First-principles data

Crystal; Space group; System; Theory; Remark; Result; lab value
W5Ir4Ni(110) slab; P4/mmm; thickness t = 3.9 Å; r2SCAN; -; "⟨d_NN⟩ 2.530 Å; extent of the slab's atomic coordinates along the surface normal 1.797 Å; shortest interatomic distance 2.418 Å"; -
Cs2TeCl4Br2; I4/mmm; -; LDA; doubtful: it includes the strain energy of another functional's geometry; formation energy per atom -1.54 eV atom⁻¹; -
A15 Cr3Ge; -; Mn_Ge center, sublattice concentration 1/8; r2SCAN; -; "electronic DOS in a window of about ±0.4 eV centered on the Fermi energy 0.729 states/eV per atom; spin polarisation of the electronic states near the Fermi level 1.58 %; largest on-site spin moment 2.786 μ_B"; -
BaV3O8; P2_1/m; Zn_V center (site 3 of 3), sublattice concentration 1/12; PBEsol; -; "total magnetization of the cell 1 μ_B; largest on-site spin moment 0.308 μ_B"; -
Mg2MnCl6; -; neutral V_Cl center (next to 1 Mg and 2 Mn) in a sheet, supercell of 27 atoms; HSE06; -; valence band maximum below the vacuum level 5.13 eV; -
Cs3KAg2SbAs; Pm; -; MACE-MPA-0 (machine-learned potential); -; formation energy per atom -0.38 eV atom⁻¹; -
Co3NiSe8; C2/m; -; HSE06; -; calculated E_g 0.00 eV; -
AlB2P3; P6_3mc; Si_B center (site 2 of 2), sublattice concentration 1/16; r2SCAN; -; substitution energy E_sub 1.24 eV; -
BaBF5; Pmn21; Ge substituting for B, 1 in 4; HSE06; -; "calculated max. energy gap near E_F 3.497 eV; calculated HOMO-LUMO energy gap ΔE_HL 2.651 eV; total magnetization of the cell 1 μ_B"; -
BaSrTe2; R-3m; neutral Cu_i center, supercell size: 28 atoms, reference: pure elements; PBEsol; doubtful; energy of formation 1.26 eV; -
InGa2P3; C2; (100) surface, 5.9 Å film; HSE06; -; calculated E_g 1.21 eV; -
Zr8SnSi3Ge4; Cm; -; r2SCAN; -; cell volume per atom 18.9 A^3/atom; -
B2 GdAl(110) slab; Pm-3m; thickness t = 5.1 Å; HSE06; -; work function 3.01 eV; -
TaFePt2; I4/mmm; neutral V_Fe center, supercell of 36 atoms; PBEsol+DMFT; -; "largest local d moment surviving at long times in the paramagnet 2.047 μ_B; maximum short-time (τ = 0) d-shell moment 2.443 μ_B"; -
VRhAs; -; slab cut parallel to the (100) plane, ~12 Å thick, outermost As replaced by Bi; PBEsol; -; work function 3.92 eV; -
Ti4AgZn; P4/mmm; -; SevenNet-l3i5 (machine-learned potential); -; cell volume per atom 16.9 A^3/atom; -
In5AlN3P3; P3m1; -; r2SCAN; -; "lattice parameter a 3.795 Å; unit-cell edge length c 18.69 Å"; -
trichromium dicarbide; Cmcm; Si_C center (6-fold site), sublattice concentration 1/12; BEEF-vdW; doubtful: it includes the strain energy of another functional's geometry; substitution energy E_sub 3.51 eV; -
VMo2TaS8; Pmm2; W_Mo center (site 2 of 2), sublattice concentration 1/4; LDA; doubtful: it includes the strain energy of another functional's geometry; substitution energy E_sub 0.25 eV; -
SrYGa; P4/nmm; neutral Sr vacancy, 24-atom cell; r2SCAN; -; largest displacement magnitude among host-lattice atoms 0.248 Å; -
Nb4ZnSi; P4/mcc; Ge_Si center, sublattice concentration 1/4; r2SCAN; -; "lattice parameter a 6.231 Å; unit-cell edge length c 5.126 Å; ⟨d⟩ from the doped site to its 10 NNs 2.655 Å; ΔV_atom/V_atom 0.567 %"; -
Ta2NbW6Al3; Immm; -; HSE06; doubtful: it relaxed to a cell whose proportions differ from the given one's by over 8%; formation energy per atom 0.15 eV atom⁻¹; -
Ca2FeO3Br; P4/nmm; -; r2SCAN+D3(BJ); not the ground state; "lattice parameter a 3.825 Å; unit-cell edge length c 14.68 Å; D_calc 4.080 g cm⁻³; ⟨d_NN⟩ 2.187 Å; average interlayer spacing 14.68 Å"; a = 3.844, c = 14.178 Å
SrAg2Te2; P-3m1; neutral V_Ag center, supercell of 45 atoms; HSE06; -; "calculated max. energy gap near E_F 1.846 eV; calculated HOMO-LUMO energy gap ΔE_HL 0.000 eV"; -
Ga3Al2P2As3; Cm; Si substituting for Al (site 2 of 2), 1 in 6; HSE06; doubtful: it includes the strain energy of another functional's geometry; substitution energy E_sub 2.28 eV; -
Cu2ZrSTe2; P-1; neutral V_Te center (4-fold site), supercell of 24 atoms; LDA; -; "total magnetization of the cell 0.000 μ_B; largest on-site spin moment 0.000 μ_B"; -
InAl5P2As4; P1; neutral V_As center (site 3 of 4), supercell of 24 atoms; HSE06; doubtful: the moment doesn't fit the electron count, so bands are partly filled on this k-mesh; "calculated max. energy gap near E_F 0.985 eV; calculated HOMO-LUMO energy gap ΔE_HL 0.000 eV; total magnetization of the cell 0.750 μ_B; largest on-site spin moment 0.088 μ_B"; -
Rb2RuCl4Br2; I4/mmm; -; PBEsol+DMFT; -; "largest local d moment surviving at long times in the paramagnet 1.757 μ_B; maximum short-time (τ = 0) d-shell moment 2.140 μ_B"; -
V2W3C2N3; P3m1; B substituting for N (next to 6 W), 1 in 12; PBEsol; -; substitution energy E_sub 0.45 eV; -
CaMgSb2; -; slab cut parallel to the (100) plane, thickness ≈ 9 Å, indexed as {100} in the underlying tetragonal cell; PBEsol; -; "lattice parameter a 4.371 Å; cell parameter along the b axis 11.15 Å; ⟨d_NN⟩ 2.904 Å; thickness excluding van der Waals radii 6.685 Å"; -
Ru4Rh5; I4/mmm; neutral O_i center, 27-atom supercell, Rh-rich conditions; MACE-MPA-0 (machine-learned potential); -; energy of formation 1.52 eV; -
LiZrPtGa; F-43m; -; HSE06; -; "calculated minimum direct energy gap 2.352 eV; hole effective mass (harmonic mean over directions) 0.673 m₀"; -